DFT results

| compound | space group | case | theory | remark | result |
|---|---|---|---|---|---|
| V3Cr5 | Im-3m | neutral V vacancy, 32-atom cell | HLE17 | - | mean density of states in a window of roughly ±0.4 eV centred on E_F 1.004 states/eV per atom |
| TaMoN | P4/nmm | Li substituting for Mo, 12.5% Li | HSE06 hybrid DFT | - | mean density of states in a window of roughly ±0.4 eV centred on E_F 0.258 states/eV per atom |
| tetragonal Ga₁₂Cu₂LaSr | #139 | - | r2SCAN meta-GGA | - | mean atomic volume 18.7 A^3/atom |
| CuBi | Pmma | sheet, 1 layer | r2SCAN+D3(BJ) | - | mean distance to the closest neighbouring atom 2.634 Å; separation of the outermost nuclei along the surface normal 4.956 Å; cell length a 4.195 Å; unit cell dimension b 5.147 Å |
| orthorhombic W₆Ta₅Ti | #71 | - | r2SCAN+SOC | - | E_form -0.05 eV atom⁻¹ |
| tetragonal CuAg₄(1 1 0) slab | #123 | 8.0 Å thick film | DFT-LDA | doubtful: it includes the strain energy of another functional's geometry | E_surf 1.51 J/m2 |
| Ta2AlC MAX phase | P63/mmc | Mn substituting for Al, 12.5% Mn | DFT-LDA | - | mean density of states in a window of roughly ±0.4 eV centred on E_F 0.388 states/eV per atom; spin polarization near E_F -0.05 %; total magnetization of the cell 2.736 Bohr magnetons; maximum local spin moment 2.693 Bohr magnetons |
| monoclinic scandium orthoniobate(1 1 0) slab | #12 | 11.1 Å thick film | HSE06 hybrid DFT | - | mean distance to the closest neighbouring atom 1.900 Å; distance between the top and bottom atomic planes of the slab 10.15 Å; minimum atomic pair distance r_min 1.796 Å |